Simulation summary

B-Nb2O5 (C2/c), Ce on Nb's site by r2SCAN → nearest-neighbour distance dNN of Ce (neighbour: O), charge +3 2.14 Å, off-center displacement of Ce (charge state +3) 0.12 Å, nearest-neighbour distance dNN of Ce (neighbour: O), charge +2 2.11 Å, off-center displacement of Ce (charge state +2) 0.17 Å, nearest-neighbour distance dNN of Ce (neighbour: O), charge -1 2.05 Å, off-center displacement of Ce (charge state -1) 0.10 Å
otherwise H-covered Ge(111), reaction Br* + H* → HBr(g) (recombinative desorption) at two neighbouring top atoms (Ge-Br and Sn-H), 1.25 nm² cell by RPBE//r²SCAN+rVV10 (remark: r2SCAN+rVV10 missed its lab check on barriers; no saddle was found) → forward reaction barrier, Ea,fwd 1.36 eV
Al3Hf (I4/mmm), D022 structure by PBEsol + non-self-consistent spin-orbit coupling on rescaled r²SCAN geometries (remark: not checked against measurements) → area-normalised bulk conductance in the ballistic limit ([1-10] direction, 300 K) 0.456 ×10¹⁵ S/m²
antiparallel bilayer of CdI2-type ZnCl2 on HfS2 with its upper layer shifted 5/6 of the cell's long diagonal from AbC CbA stacking, stacking written bottom to top (capitals = anions), both layers on one strained lattice, AbC AcB at 1/3 by r²SCAN+rVV10 (remark: not checked against measurements) → total energy relative to the AbC AcB stacking 38.11 meV per unit cell, vertical distance between the nearest atomic planes of adjacent layers 3.412 Å, ΔV (top vacuum − bottom vacuum) 77.1 mV
Zn-doped layered hexagonal BeO (8.33% of cation sites, layers held flat), fully relaxed, single Be44Zn4O48 SQS by LDA (remark: the same calculation in HSE06 missed its lab check) → calculated VBM–CBM gap (counting any defect levels) 5.45 eV
fluorine incorporated in place of oxygen in an amorphous oxide of In, Ga and Zn in the atomic ratio 4:2:3, mean across sites by HSE06 (relaxed in HSE06) (remark: a learned potential made the glass; not checked against measurements; a lower hop is often missed; one hop doesn't show how mobile it is) → lowest single-hop migration barrier of F, charge +1 1.67 eV
Zn substituting for Ru in amorphous Ru70Ta30, mean value over the sites sampled by PBEsol on r²SCAN geometries (remark: not checked against measurements; a learned potential made the glass; sites were chosen for an easy hop of the host's atom) → impurity–vacancy binding energy with a neighboring V_Ru (positive values mean attraction) 0.22 eV, hopping barrier to a neighbouring vacant Ru site 0.17 eV
clean bixbyite In2O3(111), reaction InCl3(CO)* + CO(g) → InCl3(CO)2* at a top In atom (originally bonded to 5 O), in-plane supercell area: 1.78 nm2 by RPBE//r²SCAN+rVV10 (remark: not checked against measurements; a state may be metastable) → ligand-uptake reaction energy 0.07 eV
hafnon (HfSiO4), yttrium-hydrogen pair (Y_Hf–H_i), charge 0, atom: O with 1 H at 0.99 Å, 1 Si at 1.69 Å, 1 Y at 2.35 Å and 1 Hf at 2.42 Å, 1.0 Å from the defect by r2SCAN → ground-state Bader charge of O -1.49 e, shift in the QTAIM atomic charge of O from its value in the defect-free crystal -0.01 e
amorphous GeS2, reaction S-S + H2 → S-H + H-S of one molecule with one S-S bond, at one 2.06 Å bond picked for a low transition state, for a low product and as typical, with the attacked S bonded to 1 S and 1 Ge, and the leaving S to 1 S and 1 Ge at an angle of 101° to the bond by r²SCAN on r²SCAN+rVV10 geometries (remark: the same calculation in r2SCAN+rVV10 missed its lab check on reaction energies; a learned potential made the glass) → reaction energy relative to the gas-phase molecule and the pristine glass (negative = exothermic) -1.12 eV
diamond cubic Si, selenium-chlorine pair (Se_Si–Cl_i), charge 0, spin 1/2, about Cs symmetry, nucleus: Se with 3 Si at 2.41 to 2.47 Å and 1 Cl at 2.69 Å, part of the defect, 2.46 Å from the atom with the most spin by HSE06 (remark: probably depends on the cell's size; sensitive to the k-mesh; the isotropic part lacks core polarization; in a test radical the isotropic part was over 25% off the all-electron value) → selenium-77 isotropic hfcc 425 MHz, uniaxial hyperfine parameter (A∥ − A_iso)/2 of selenium-77 25.3 MHz
wurtzite-type Al0.75Sc0.25N with calcium substituted on 8.33% and zirconium on 8.33% of the cation sites, no applied stress, one quasirandom Al28Sc12Zr4Ca4N48 supercell, single-domain homogeneous reversal by way of the h-BN-type structure by HSE06 on r²SCAN+rVV10 geometries → calculated VBM–CBM gap (at the transition state) 2.46 eV
amorphous In-Ga-Zn oxide (In:Ga:Zn = 2:3:1), O atom (neighbours Ga at 1.93 Å (which has 5 O), In at 2.05 Å (5 O), In at 2.15 Å (5 O); 2.51 Å from the defect) at an O vacancy with one H 2.5 Å away (charge -1; as H on metal; the missing O was bonded to 2 In, 1 Ga and 1 Zn; the metals nearest to the vacant site are In at 1.6 Å, Ga at 1.7 Å, Zn at 2.3 Å, In at 2.6 Å and In at 3.5 Å) by LAK ΔSCF on r²SCAN geometries (remark: not checked against measurements; a learned potential made the glass; metals trap two of the electrons, and in HSE06 such forms are almost never as stable as charge +1; without the cell's charged background, about 0.2 eV higher per unit of positive charge) → EB(O 1s) − ⟨EB(O 1s, defect-free film)⟩ -0.89 eV
non-crystalline In-Zn oxide of metal composition In:Zn = 1:5, Zn atom (bonded to 4 O at 1.93 to 1.99 Å), pristine, quenched model 3 by HSE06 on r²SCAN geometries (remark: such values missed their lab check; a learned potential made the glass) → electric quadrupole interaction constant C_Q(⁶⁷Zn) -14.1 MHz
the reaction HCOOH* → HCO* + OH* on Mo(110) precovered with 1.1 PhMe per nm², 1.75 nm² cell by optB88-vdW//rev-vdW-DF2 (remark: the same calculation in rev-vdW-DF2 missed its lab check on clean surfaces' barriers) → intrinsic activation energy of the surface step, from the adsorbed reactant 0.31 eV, Ea,rev (from separately adsorbed products) 1.75 eV
Ta (Im-3m), step along [1-10] on the (110) surface, unreconstructed, one layer high by LDA on rescaled PBEsol geometries (remark: not checked against measurements; not resolved from the numerical error) → prefactor A of the repulsive energy per unit length A/w² between steps a distance w apart 10 meV Å
wurtzite-type AlN with strontium substituted on 25% and germanium on 25% of the cation sites, fully relaxed, single Al24Sr12Ge12N48 SQS by HSE06 (remark: this method missed its lab check) → calculated VBM–CBM gap (counting any defect levels) 2.04 eV
4H-SiC (#186), carbon-magnesium pair (CSi–MgSi), 4H polytype, charge -2, C1 symmetry, local vibrational mode: the highest of 4, mostly of atoms other than the defect's C, in a phonon gap by r2SCAN (remark: its lab check passed, but had no case like this) → harmonic vibrational frequency shift on substituting ¹³C for the defect's ¹²C -1.7 1/cm, ¹²C→¹³C isotope shift of the harmonic frequency for one C atom 1.66 Å from the defect's C -10.4 1/cm
cubic zirconium carbide ZrC (#225), vacancy-mediated migration of hafnium, occupying the Zr lattice site, associated with a missing Zr atom by optB86b-vdW on r²SCAN geometries (remark: not checked against measurements; a lower resting form isn't counted; a lower path may be missing; activation energies built on it missed their lab check) → migration energy for three-dimensional diffusion 4.88 eV, energy of the highest solute–vacancy exchange transition state above the lowest-energy solute–vacancy pair 4.85 eV
aqueous cleavage of the Si-Si bond of SiH2-Si on an edge of a ten-atom cage cut from silicon and capped with H, as on a (100) face (a cluster model of silicon) by acid hydrolysis with H3O⁺, with 3 extra water molecules treated explicitly, 1 mol L⁻¹ etchant, direct pathway involving no adduct by LC-ωPBE-D3(BJ)/SMD//B3LYP-D4 (remark: this method missed its lab check; probably too high, as the hydronium must stay beside the bond) → overall free-energy barrier ΔG‡ (25 °C, largest climb from the reactants or any earlier minimum) 181.8 kJ mol⁻¹, decadic logarithm of the Eyring–Polanyi rate per bond in s⁻¹ at 25 °C with etchant at 1 mol dm⁻³ -19.1
dangling bond of Si3≡Si• type near the Si(001)/Al2O3 interface, 0.5 Å into the Si from interface 2, the lower (001) face of Si against Al2O3, total charge 0, reaction: Si-H + H′2 → Si-H′ + HH′ by HSE06 (remark: one path at one site in one model; this method missed its lab check) → ΔE‡ (forward) 2.59 eV, barrier height for the reverse reaction 2.51 eV, energy of the final state relative to the initial state 0.08 eV
clean TiN(100), surface N atom (bonded to 5 Ti, and to Ti of the adsorbate; level with the adsorbate-free surface's top heavy atom) beside the adsorbed product of the step Ti(OiPr)4 → Ti(OiPr)3* + OiPr*, θ = 0.86 nm⁻² by r²SCAN+rVV10 (remark: not fully relaxed in its magnetic state; the product may have lower forms) → min. N-Ti bond distance 2.04 Å, maximum N–Ti bond length 2.20 Å, N–Ti bond length to the adsorbate 1.95 Å
the reaction MoBr4* → MoBr3* + Br* on Si-terminated tetragonal MoSi2(112) precovered with 6.5 CH3 per nm², 1.24 nm² cell by optB88-vdW//rev-vdW-DF2 (remark: the same calculation in rev-vdW-DF2 missed its lab check on clean surfaces' barriers; the layer has a lower arrangement that the search missed; the surface itself rearranges; the layer rearranges into a higher form than its reference, and a lower one may exist; may include a further rebuilding of the surface; it binds differently on the clean surface) → difference in gas-referenced transition-state energy between the covered and clean surfaces (covered − clean) 3.56 eV
aqueous conversion of [Fe(C6H19N4)(OH)(H2O)2]³⁺ (octahedral, sextet, ligand bound by 3 amine N, protonated at amine N) to [Fe(C6H18N4)(H2O)2]³⁺ (octahedral, doublet, ligand bound by 4 amine N), balanced by liquid water; ligand, in any protonation state: triethylenetetramine by ωB97M-V/SMD//B3LYP-D4 with 12 explicit outer waters and a learned potential's vibrations (remark: not checked against measurements; unsure by about 10 kJ/mol) → ΔG°(25 °C) 19.0 kJ mol⁻¹
clean β-Si3N4(0001) surface, band of the N-C stretch of CH2 bonded to C and N (mixed with the rock of CH3 bonded to C; the 2nd highest in wavenumber of 4 such; one mode per cell) at the reacting site after the step Hf(NEtMe)4 → Hf(NEtMe)3* + NEtMe*, slab model with a cell area of 1.5 nm² by r²SCAN+rVV10 (remark: not checked against measurements; the product may have lower forms) → infrared intensity per cell for polarization perpendicular to the surface 0.1 km/mol
amorphous Ga-Zn oxide (Ga:Zn = 1:1), Ga atom (bonded to 4 O; 3.80 Å from the defect) at interstitial H (charge -1; as a hydroxyl; nearest metals Zn at 2.2 Å, Zn at 2.5 Å, Ga at 2.7 Å, Ga at 2.8 Å and Ga at 3.0 Å) by HSE06 on r²SCAN geometries (remark: such values missed their lab check; a learned potential made the glass; metals trap two of the electrons) → C_Q(⁷¹Ga) 23.0 MHz
vapor-phase ligand metathesis of MoO(CH3)2Cl2 with Al(CH3)3 giving MoO(CH3)3Cl and Al(CH3)2Cl by r²SCAN-D4//ωB97X-D3(BJ) (remark: not checked against measurements) → enthalpy change of the reaction at 298 K -50.7 kJ mol⁻¹
AlH2(Me-amd) adsorbed on Al-terminated Ni2Al3(10-11), Me-amd: N,N'-dimethylacetamidinate by optB88-vdW//rev-vdW-DF2 (remark: the same calculation in rev-vdW-DF2 missed its lab check on binding energies) → Gibbs free energy change on adsorption (harmonic) at 200 °C and 10 Pa -1.34 eV, Gibbs free energy change on adsorption (harmonic) at 300 °C and 10 Pa -0.99 eV, Gibbs free energy change on adsorption (harmonic) at 400 °C and 10 Pa -0.65 eV
reaction Ti(C6H6)2* → Ti(cyclo[CCHCHCHCHCH])(C6H6)* + H* on Si-terminated C54-TiSi2(111) precovered with 5.5 I per nm², periodic surface cell of 1.82 square nanometres by rev-vdW-DF2 (remark: the barrier may be too low, as DFT didn't follow the whole path) → d(C–H) at the transition state for the bond being cleaved 1.55 Å, magnitude of the imaginary vibrational wavenumber at the saddle point, slab kept rigid 685 1/cm, net Bader charge of the adsorbate at the transition state 0.07 e, change in forward activation energy on including zero-point energy -0.17 eV
monoclinic ZrO2 (P21/c), Hf on Zr's site next to N on O's site, charge 0, spin 1/2, on the O site with 3 Zr at a mean 2.09 Å, about C1 symmetry, nucleus: Zr with 6 O at 2.07 to 2.28 Å and 1 N at 2.12 Å, 2.12 Å from the atom with the most spin by HSE06 (remark: this charge is never the stable one) → ⁹¹Zr quadrupole coupling constant CQ -22.4 MHz, asymmetry parameter of the electric-field-gradient (EFG) tensor 0.58, atomic spin population (Voronoi partitioning) 0.005 electrons, PAW-sphere s spin population of the atom -0.002 electrons, d-orbital spin population in the atom's PAW sphere -0.002 electrons, f-projected spin magnetization within the atom's PAW sphere 0.001 electrons
SiO2(101) surface in the α-cristobalite phase with a silanol number of 4.9 OH/nm² (single silanols), etch step (*O)3Si(CH3) + Cl(g) → (*O)3Si(CH2•) + HCl(g) (Cl• taking H), lateral cell size: 1.63 nm² by rev-vdW-DF2//r²SCAN+rVV10 (remark: r2SCAN+rVV10 missed its lab check on barriers; semilocal DFT tends to lower or remove radicals' barriers; the product is barely a minimum) → activation energy of the reverse reaction starting from the adsorbed products -0.04 eV
non-crystalline In-Zn oxide of metal composition In:Zn = 1:3, O atom (bonded to 1 In and 3 Zn; 3.88 Å from the defect) at an O vacancy holding one H (charge +1; as H on metal; the missing O was bonded to 1 In and 3 Zn; nearest metals Zn at 1.7 Å, Zn at 2.2 Å, In at 2.2 Å, Zn at 2.5 Å and Zn at 3.2 Å) by r2SCAN (remark: not checked against measurements; a learned potential made the glass; without the cell's charged background, about 0.2 eV higher per unit of positive charge; with the core hole its sign may differ) → O 1s XPS binding energy shift (initial-state approximation) referenced to the mean of all O sites in the defect-free film -0.08 eV, initial-state ΔBE(O 1s) vs. the same atom without the defect 0.07 eV